{"formula": "pristine TiN(100)", "case": "MoOCl4 adsorbed on a full inhibitor layer of 3-hexyne (bound by hexyne → C6H9* + ½ H2; 2.8 per nm²), less one molecule per cell,, 1.78 nm² cell", "xc": "transition-state theory on r²SCAN+rVV10", "remark": "not checked against measurements; its electronic state is in doubt; with estimated vibrations", "kB T² d ln k_des/dT for molecular desorption at 400 °C [eV]": 5.35, "log10 of the pre-exponential for desorption of the adsorbed molecule without reaction, in s⁻¹, at 400 °C": 18.9, "log10 of the rate constant for non-dissociative desorption in s⁻¹ at 250 °C": -32.7, "log10 of the rate constant for non-dissociative desorption in s⁻¹ at 400 °C": -21.2, "log10 of the rate constant for non-dissociative desorption in s⁻¹ at 550 °C": -13.9}
{"formula": "Si0.5Ge0.5(100)-(2×1) slab with one H adsorbed on each atom of the surface dimers", "case": "reaction Si-H* + MoO2Cl2 → Si-(MoO2Cl2·H)*, 1.22 nm² cell", "xc": "optB88-vdW//r²SCAN+rVV10", "remark": "not checked against measurements; one random arrangement of the alloy", "reaction energy with the products still adsorbed, referenced to the separated reactants [eV]": -0.69}
{"formula": "amorphous Ta2O5 film surface with an areal OH density of 4.7/nm²", "case": "MoCl5 adsorbed on a full inhibitor layer of trimethoxy(propyl)silane (bound by Si(nPr)(OMe)3 + H* → SiC5H13O2* + CH4O; 1.6 per nm²), 1.27 nm² cell", "xc": "HSE06-D3(BJ)//r²SCAN+rVV10", "remark": "not checked against measurements; one patch of a glass that a learned potential made; the slab has a lower form", "non-dissociative adsorption energy (negative if bound) [eV]": -1.30}
{"formula": "amorphous Al2O3 with a surface F density of 7.2 nm⁻²", "case": "reaction HfCl4 → HfCl3* + Cl* at a full inhibitor layer of aniline (bound by aniline → aniline*; 0.9 per nm²), 1.11 nm² cell", "xc": "rev-vdW-DF2//r²SCAN+rVV10", "remark": "not checked against measurements; in the adsorbed product the ligand only bridges to the surface; one patch of a glass that a learned potential made; the slab has a lower form", "reaction energy with the products still adsorbed, referenced to the separated reactants [eV]": -1.06}
{"formula": "clean Pt(111)", "case": "reaction C2H3O2* → C2H2O + HO* at a full inhibitor layer of acetic acid (bound by AcOH → C2H3O2* + ½ H2; 7.2 per nm²), 1.67 nm² cell", "xc": "transition-state theory on rev-vdW-DF2//r²SCAN+rVV10", "remark": "r2SCAN+rVV10 missed its lab check on layers' densities and losses; a higher saddle may lie on the way; the saddle may be that of another motion; with estimated vibrations", "base-10 logarithm of the forward rate constant in s⁻¹ at 250 °C": -17.7}
{"formula": "model native oxide of Mo: a-MoO3, 4.1 OH nm⁻²", "case": "reaction [C4H9O3P]H* + Ru(EtCp)2 → [C4H9O3P]Ru(EtCp)* + EtCpH (Ru(EtCp)2 = bis(ethylcyclopentadienyl)ruthenium) at a full inhibitor layer of butylphosphonic acid (bound by BuPO3H2 + OH* → PC4H10O3* + H2O; 3.4 per nm²), 1.46 nm² cell, gas at 10 Pa", "xc": "transition-state theory on optB88-vdW//r²SCAN+rVV10", "remark": "not checked against measurements; a structure isn't fully relaxed; its electronic state is in doubt; may be too low, as electrons probably enter the slab's coarsely sampled conduction band; one patch of a glass that a learned potential made; with estimated vibrations", "log10 of the backward rate constant (s⁻¹) at 250 °C": 3.4, "Ea for desorption of the gaseous product (Arrhenius, 250 °C) [eV]": 1.60, "decadic logarithm of the rate constant for release of the gaseous product from the surface in s⁻¹ at 250 °C": 2.9}
{"formula": "amorphous HfO2 film surface with an areal OH density of 6.7/nm²", "case": "butylsilane adsorbed, 1.19 nm² cell", "xc": "r²SCAN+rVV10", "remark": "one patch of a glass that a learned potential made", "change in the cell's dipole moment on adsorption (positive if its positive end points outward) [e Å]": 0.06, "shift in the adsorption energy due to zero-point vibrations [eV]": 0.03, "harmonic-limit adsorption entropy at 250 °C, 1 bar [J/(mol K)]": -174}
{"formula": "bare Cu(111)", "case": "reaction [C6H6N]* + SiH(NMe2)3 → NMe2* + [C6H6N]SiH(NMe2)2 (SiH(NMe2)3 = tris(dimethylamino)silane) at a full inhibitor layer of aniline (bound by aniline → C6H6N* + ½ H2; 5.4 per nm²), 1.48 nm² cell, gas at 10 Pa", "xc": "transition-state theory on optB88-vdW//r²SCAN+rVV10", "remark": "not checked against measurements; a higher saddle may lie on the way; a surface atom is drawn up, over an unknown barrier; an inhibitor lifts off the surface, over an unknown barrier; from a constrained structure, not a true saddle; with estimated vibrations", "log10(net TOF / s⁻¹) at 150 °C, without competing reactions": -17.1, "log10(net TOF / s⁻¹) at 250 °C, without competing reactions": -14.3, "log10(net TOF / s⁻¹) at 350 °C, without competing reactions": -12.3}
{"formula": "bare Ge(100), with buckled dimers (p(2×2))", "case": "reaction Si3H8 → Si2H5* + SiH3*, 1.28 nm² cell, gas at 10 Pa", "xc": "transition-state theory on optB88-vdW//r²SCAN+rVV10", "remark": "r2SCAN+rVV10 missed its lab check on sticking probabilities; a lower path may exist; with estimated vibrations", "log10(net TOF / s⁻¹) at 150 °C, without competing reactions": -4.2, "log10(net TOF / s⁻¹) at 250 °C, without competing reactions": -3.6, "log10(net TOF / s⁻¹) at 350 °C, without competing reactions": -3.1, "log10(net TOF / s⁻¹) at 450 °C, without competing reactions": -2.8}
{"formula": "Si(100)-(2×1) with one Si–OH and one Si–H per dimer and all Si–OH sites along the same edge of the row", "case": "reaction Ru(tmm)(CO)3 → Ru(tmm)(CO)2* + CO (Ru(tmm)(CO)3 = tricarbonyl(trimethylenemethane)ruthenium), 1.18 nm² cell", "xc": "HSE06-D3(BJ)//r²SCAN+rVV10", "remark": "not checked against measurements", "reaction energy with the products still adsorbed, referenced to the separated reactants [eV]": 0.67, "overall reaction energy, separated reactants to separated products [eV]": 0.93, "desorption energy of the gaseous by-product [eV]": 0.26}
{"formula": "disordered RuO2 layer on Ru(0001), with 3.8 OH per nm² (a model of ruthenium's native oxide)", "case": "pentakis(dimethylamido)tantalum adsorbed, 1.57 nm² cell, gas at 10 Pa", "xc": "transition-state theory on r²SCAN+rVV10", "remark": "not checked against measurements; one patch of a glass that a learned potential made", "log10 θeq of the intact molecule at 250 °C, neglecting reactions": 0.0}
{"formula": "clean Co(0001)", "case": "reaction C2H5O* + H2O → EtOH + OH* at a full inhibitor layer of ethanol (bound by EtOH → C2H5O* + ½ H2; 5.4 per nm²), 1.47 nm² cell", "xc": "optB88-vdW//r²SCAN+rVV10", "remark": "r2SCAN+rVV10 missed its lab check on layers' densities and losses; includes a rearrangement of the surface; the top comes before the co-reactant splits", "Ea from the adsorbed state [eV]": 0.17}
{"formula": "Ru(0001)-(2×2)-O (0.25 ML, hcp sites)", "case": "reaction MoO2Cl2 → MoO2Cl* + Cl* at a full inhibitor layer of (dimethylamino)trimethylsilane (bound by SiMe3(NMe2) → SiC3H9* + C2H6N*; 1.1 per nm²), less one molecule per cell,, 1.76 nm² cell", "xc": "r²SCAN+rVV10", "remark": "not checked against measurements", "reaction energy with the products still adsorbed, referenced to the separated reactants [eV]": -3.46}
{"formula": "clean W(110)", "case": "reaction Hf(NMe2)4 → Hf(NMe2)3* + NMe2* (Hf(NMe2)4 = tetrakis(dimethylamido)hafnium) at a full inhibitor layer of 1-octanethiol (bound by OctSH → C8H17S* + ½ H2; 6.1 per nm²), 1.48 nm² cell, gas at 10 Pa", "xc": "transition-state theory on optB88-vdW//r²SCAN+rVV10", "remark": "not checked against measurements; from a constrained structure, not a true saddle; the inhibitors move aside, over an unknown barrier; with estimated vibrations", "lg(k/s⁻¹) for the reaction starting from the adsorbed state, 250 °C": -145.9}
{"formula": "AlN(0001), with NH2 on three in four of the top Al atoms and NH3 on the rest, carrying the product of N-H* + MoOCl4 → N-MoOCl3* + HCl", "case": "reaction MoOCl3* + H2 → MoHOCl2* + HCl, 1.00 nm² cell, gas at 10 Pa", "xc": "transition-state theory on optB88-vdW//r²SCAN+rVV10", "remark": "not checked against measurements; the polar slab has an unscreened field; the precursor's own reaction is doubtful", "lg(k/s⁻¹) for the reaction starting from the adsorbed state, 250 °C": 1.7, "log10 of the backward rate constant (s⁻¹) at 250 °C": 9.2, "Ea for desorption of the gaseous product (Arrhenius, 250 °C) [eV]": 0.42, "decadic logarithm of the rate constant for release of the gaseous product from the surface in s⁻¹ at 250 °C": 11.1, "log10 of the reaction probability at 250 °C": -10.6}
{"formula": "methylated amorphous SiO2 (a model of SiOCH), with 2.8 Si-CH3 and 1.4 OH per nm²", "case": "reaction O-H* + Al(iBu)3 → O-Al(iBu)2* + isobutane (Al(iBu)3 = triisobutylaluminium) at a full inhibitor layer of (dimethylamino)trimethylsilane (bound by SiMe3(NMe2) + H* → SiC3H9* + C2H7N; 0.7 per nm²), 1.45 nm² cell, gas at 10 Pa", "xc": "transition-state theory on ωB97M-V//r²SCAN+rVV10", "remark": "not checked against measurements; one patch of a glass that a learned potential made; the slab may have a lower form; with estimated vibrations", "log10(net TOF / s⁻¹) at 150 °C, without competing reactions": -11.2, "log10(net TOF / s⁻¹) at 250 °C, without competing reactions": -9.8, "log10(net TOF / s⁻¹) at 350 °C, without competing reactions": -8.8}
{"formula": "native cobalt oxide, modelled as wurtzite CoO(0001) with 5.7 bridging OH/nm²", "case": "reaction [C6H6N]* + MoO2Cl2 → Cl* + [C6H6N]MoO2Cl at a full inhibitor layer of aniline (bound by aniline + OH* → C6H6N* + H2O; 3.6 per nm²), less one molecule per cell,, 1.40 nm² cell, gas at 10 Pa", "xc": "transition-state theory on optB88-vdW//r²SCAN+rVV10", "remark": "not checked against measurements; other bonds change too; this method nearly closes the oxide's gap; with estimated vibrations", "Ea for desorption of the gaseous product (Arrhenius, 400 °C) [eV]": 1.82, "decadic logarithm of the rate constant for release of the gaseous product from the surface in s⁻¹ at 400 °C": 5.1}
{"formula": "clean Mo(110)", "case": "reaction MoF6 → MoF5* + F* at a full inhibitor layer of pyridine (bound by pyridine → C5H4N* + ½ H2; 4.6 per nm²), 1.54 nm² cell, gas at 10 Pa", "xc": "transition-state theory on rev-vdW-DF2//r²SCAN+rVV10", "remark": "not checked against measurements; each molecule is taken to wait as the bound ion; from a constrained structure, not a true saddle; the adsorbed precursor is ionized, so this holds only at about one per cell; the top may be a constrained point on the way into the layer; with estimated vibrations", "lg(k/s⁻¹) for the reaction starting from the adsorbed state, 400 °C": 1.1}
{"formula": "amorphous WO3 with 4.1 OH/nm² (native-oxide model for W) after O-H* + MoO2Br2 → O-MoO2Br* + HBr", "case": "reaction MoO2Br* + H2 → MoHOBr(OH)*, 1.46 nm² cell", "xc": "r²SCAN+rVV10", "remark": "not checked against measurements; one patch of a glass that a learned potential made", "Ea from the adsorbed state [eV]": 1.44, "apparent barrier (transition state vs. separated reactants) [eV]": 1.33, "reaction energy with the products still adsorbed, referenced to the separated reactants [eV]": 0.23}
{"formula": "amorphous Si3N4, surface groups: 4.3 NH2/nm² + 4.3 NH/nm²", "case": "reaction N-H* + SiHCl3 → N-SiHCl2* + HCl, 1.16 nm² cell, gas at 10 Pa", "xc": "transition-state theory on optB88-vdW//r²SCAN+rVV10", "remark": "r2SCAN+rVV10 missed its lab check on sticking probabilities; a lower path may exist; an adduct forms first, over the path's highest saddle; includes a surface proton's move; its edge-sharing tetrahedra may be unusually reactive; one patch of a glass that a learned potential made; the adsorbed by-product has given its proton to another atom; the slab has a lower form", "log10(net TOF / s⁻¹) at 150 °C, without competing reactions": 1.9, "log10(net TOF / s⁻¹) at 250 °C, without competing reactions": 1.4, "log10(net TOF / s⁻¹) at 350 °C, without competing reactions": 1.1, "log10(net TOF / s⁻¹) at 450 °C, without competing reactions": 0.8}
{"formula": "hydroxylated rutile SnO2(110) with terminal and bridging OH at 4.7 and 4.7 per nm² respectively", "case": "reaction O-[C3H9Si]* + Hf(NMe2)4 → O-Hf(NMe2)3* + [C3H9Si]NMe2 (Hf(NMe2)4 = tetrakis(dimethylamido)hafnium) at a full inhibitor layer of (dimethylamino)trimethylsilane (bound by SiMe3(NMe2) + H* → SiC3H9* + C2H7N; 2.3 per nm²), 1.29 nm² cell", "xc": "r²SCAN+rVV10", "remark": "an unconfirmed saddle; may be too low, as electrons probably enter the slab's coarsely sampled conduction band; other bonds change too; sensitive to the slab's thickness", "Bader partial charge on the reacting O atom in the transition-state structure [e]": -1.57, "Bader partial charge on the reacting Si atom in the transition-state structure [e]": 3.08, "Bader partial charge on the reacting Hf atom in the transition-state structure [e]": 2.42, "Bader partial charge on the reacting N atom in the transition-state structure [e]": -1.45}